Simulation summary

formula  theory  remark  binding energy of the free neutral atom to the sheet (positive if bound) [eV]
Nb_ad on free-standing ML 2H-WSe$_2$  rev-vdW-DF2  the same atoms are lower as another defect; not checked against measurements  2.02